DFT results

| compound | space group | method | remark | result |
|---|---|---|---|---|
| orthorhombic palladium fluoride (PdF4) | Fdd2, No. 43 | r2SCAN+SOC | The undoped crystal's own electrons and holes change the coefficient by 10 μV/K or more up to 10¹⁹ per cm³ at 900 K, and the second set's often at heavier doping and lower temperature too. Those values hang on the gap, and on giving electrons and holes the same relaxation time. r2SCAN usually makes a gap too narrow. HSE06 gives these bands a gap of 2.97 eV; The holes are so heavy that they may hop rather than move in bands, which the calculation assumes | undoped Seebeck coefficient at 600 K in the density-of-states scattering model -156 μV/K; undoped Seebeck coefficient at 900 K in the density-of-states scattering model -198 μV/K |
| tetragonal titanium palladium antimonide (Ti3Pd4Sb4) | I-42m, No. 121 | r2SCAN+SOC | The undoped crystal's own electrons and holes change the coefficient by 10 μV/K or more up to 10¹⁸ per cm³ at 600 K and up to 10¹⁹ at 900 K, and the second set's often at heavier doping and lower temperature too. Those values hang on the gap, and on giving electrons and holes the same relaxation time | undoped Seebeck coefficient at 600 K in the density-of-states scattering model 68 μV/K; undoped Seebeck coefficient at 900 K in the density-of-states scattering model 78 μV/K |
| tetragonal platinum sulfide (PtS) | P42/m, No. 84 | HSE06+SOC | - | undoped Seebeck coefficient at 600 K in the density-of-states scattering model -965 μV/K; undoped Seebeck coefficient at 900 K in the density-of-states scattering model -646 μV/K |
| CdIn2SnAs4 | I-42m | r2SCAN+SOC | The undoped crystal's own electrons and holes change the coefficient by 10 μV/K or more up to 10¹⁹ per cm³ at 300 K, up to 10¹⁹ at 600 K and up to 10²⁰ at 900 K, and the second set's often at heavier doping and lower temperature too. Those values, of which some even have their sign reversed, hang on the gap, and on giving electrons and holes the same relaxation time. r2SCAN usually makes a gap too narrow. HSE06 gives these bands a gap of 0.30 eV | undoped Seebeck coefficient at room temperature in the density-of-states scattering model -35 μV/K; undoped Seebeck coefficient at 600 K in the density-of-states scattering model -12 μV/K; undoped Seebeck coefficient at 900 K in the density-of-states scattering model -11 μV/K |